DFT results

With r²SCAN, we obtain for a Ga atom (bonded to 4 O; 3.63 Å from the defect) at an O vacancy (charge +2; the missing O was bonded to 1 In, 1 Ga and 2 Zn; nearest metals Zn at 1.9 Å, Ga at 2.4 Å, Zn at 2.5 Å, In at 2.6 Å and Ga at 3.4 Å) in amorphous InGaZnO4 (a-InGaZnO4) (remark: not checked against measurements; a learned potential made the glass; includes a lasting rearrangement of the glass; without the cell's charged background, about 0.2 eV higher per unit of positive charge; with the core hole its sign may differ) an initial-state ΔBE(Ga 1s) vs. the Ga mean in the defect-free film of 0.03 eV and a ΔE_B(Ga 1s, initial state) with respect to the same site in the defect-free cell of -0.08 eV.
Calculations on a Ga atom (bonded to 4 O; 3.74 Å from the defect) at an O vacancy holding one H (charge -1; as H on metal; the missing O was bonded to 3 In and 1 Ga; nearest metals Ga at 1.3 Å, In at 1.7 Å, In at 2.6 Å, In at 2.6 Å and In at 3.7 Å) in amorphous In-Ga-O with In:Ga = 3:1 with r²SCAN (remark: not checked against measurements; a learned potential made the glass; metals trap two of the electrons, and in HSE06 such forms are almost never as stable as charge +1; without the cell's charged background, about 0.2 eV higher per unit of positive charge; with the core hole its sign may differ) yield an initial-state ΔBE(Ga 1s) vs. the Ga mean in the defect-free film of 0.48 eV and a ΔE_B(Ga 1s, initial state) with respect to the same site in the defect-free cell of 0.21 eV.
With r²SCAN, we obtain for a Ga atom (bonded to 4 O and 1 H; to 4 O without the defect; 1.83 Å from the defect) at interstitial H (charge -1; as H on metal; nearest metals Ga at 1.7 Å, Ga at 1.8 Å, Ga at 2.3 Å, Ga at 2.8 Å and In at 3.3 Å) in amorphous In-Ga-O with In:Ga = 1:5 (remark: not checked against measurements; a learned potential made the glass; usually not the lowest form at this charge; without the cell's charged background, about 0.2 eV higher per unit of positive charge; with the core hole its sign may differ) an initial-state ΔBE(Ga 1s) vs. the Ga mean in the defect-free film of 0.16 eV and a ΔE_B(Ga 1s, initial state) with respect to the same site in the defect-free cell of -0.09 eV.
With r²SCAN, we obtain for a Ga atom (bonded to 4 O; 3.96 Å from the defect) at an O vacancy holding one H (charge -1; as H on metal; the missing O was bonded to 2 In, 1 Ga and 1 Zn; nearest metals Ga at 1.8 Å, In at 1.9 Å, Zn at 2.6 Å, In at 3.0 Å and Ga at 3.6 Å) in a-In–Ga–Zn–O with cation ratio In:Ga:Zn = 1:3:2 (remark: not checked against measurements; a learned potential made the glass; it may ionize in a larger cell; metals trap two of the electrons, and in HSE06 such forms are almost never as stable as charge +1; without the cell's charged background, about 0.2 eV higher per unit of positive charge; with the core hole its sign may differ) an initial-state ΔBE(Ga 1s) vs. the Ga mean in the defect-free film of 0.42 eV and a ΔE_B(Ga 1s, initial state) with respect to the same site in the defect-free cell of 0.26 eV.
Calculations on a Ga atom (with a share of the trapped electrons; neighbours O at 1.86, 1.88 and 1.97 Å; nearest metal Ga at 2.58 Å; 1.53 Å from the defect) at an O vacancy (charge 0; the missing O was bonded to 1 In and 2 Ga; nearest metals Ga at 1.5 Å, Ga at 1.6 Å, In at 2.3 Å, In at 3.5 Å and Ga at 3.6 Å) in amorphous In-Ga oxide (In:Ga = 1:1) with r²SCAN (remark: not checked against measurements; a learned potential made the glass; includes a lasting rearrangement of the glass; with the core hole its sign may differ) yield an initial-state ΔBE(Ga 1s) vs. the Ga mean in the defect-free film of 0.20 eV and a ΔE_B(Ga 1s, initial state) with respect to the same site in the defect-free cell of -0.03 eV.
With r²SCAN, we obtain for a Ga atom (bonded to 4 O; 3.07 Å from the defect) at an O vacancy (charge 0; the missing O was bonded to 3 Ga; nearest metals Ga at 1.7 Å, Ga at 1.9 Å, Ga at 3.1 Å, Ga at 3.2 Å and Ga at 3.7 Å) in amorphous Ga2O3 (a-Ga2O3) (remark: not checked against measurements; a learned potential made the glass; includes a lasting rearrangement of the glass; with the core hole its sign may differ) an initial-state ΔBE(Ga 1s) vs. the Ga mean in the defect-free film of 0.28 eV and a ΔE_B(Ga 1s, initial state) with respect to the same site in the defect-free cell of 0.34 eV.
Calculations on a Ga atom (bonded to 5 O; 3.43 Å from the defect) at interstitial H (charge -1; as H on metal; nearest metals Ga at 1.6 Å, Zn at 2.1 Å, Ga at 2.7 Å, Ga at 3.1 Å and Ga at 3.2 Å) in a-In–Ga–Zn–O with cation ratio In:Ga:Zn = 1:2:1 with r²SCAN (remark: not checked against measurements; a learned potential made the glass; usually not the lowest form at this charge; includes a lasting rearrangement of the glass; without the cell's charged background, about 0.2 eV higher per unit of positive charge; with the core hole its sign may differ) yield an initial-state ΔBE(Ga 1s) vs. the Ga mean in the defect-free film of -0.01 eV and a ΔE_B(Ga 1s, initial state) with respect to the same site in the defect-free cell of -0.28 eV.
With r²SCAN, we obtain for a Ga atom (bonded to 5 O; 3.74 Å from the defect) at an O vacancy (charge 0; the missing O was bonded to 1 In and 2 Ga; nearest metals Ga at 1.3 Å, Ga at 1.6 Å, In at 2.2 Å, In at 3.4 Å and Ga at 3.4 Å) in a-In–Ga–Zn–O with cation ratio In:Ga:Zn = 1:4:1 (remark: not checked against measurements; a learned potential made the glass; with the core hole its sign may differ) an initial-state ΔBE(Ga 1s) vs. the Ga mean in the defect-free film of -0.04 eV and a ΔE_B(Ga 1s, initial state) with respect to the same site in the defect-free cell of -0.23 eV.
With r²SCAN, we obtain for a Ga atom (bonded to 4 O; 3.47 Å from the defect) at interstitial H (charge +1; as a hydroxyl; nearest metals In at 2.7 Å, In at 2.7 Å, In at 2.8 Å, In at 3.2 Å and Ga at 3.4 Å) in a-In–Ga–Zn–O with cation ratio In:Ga:Zn = 2:1:1 (remark: not checked against measurements; a learned potential made the glass; without the cell's charged background, about 0.2 eV higher per unit of positive charge; with the core hole its sign may differ) an initial-state ΔBE(Ga 1s) vs. the Ga mean in the defect-free film of 0.18 eV and a ΔE_B(Ga 1s, initial state) with respect to the same site in the defect-free cell of 0.06 eV.